First-principles data

Compound, System, Method, Remark, "Log10 of the reaction probability per collision from the gas (300 °C, if the layer doesn't block it)"
H₂O₂(ads) → OOH(ads) + H(ads) on Ir(111) at a PF₃ precoverage of 2.9 nm⁻², lateral cell area: 1.03 nm², harmonic transition-state theory on RPBE//rev-vdW-DF2, "any barrier to entering the layer is left out; may be too fast, as any rise to the separated fragments isn't counted; a reactant or product has no intact minimum; further bonds break past the saddle", -8.5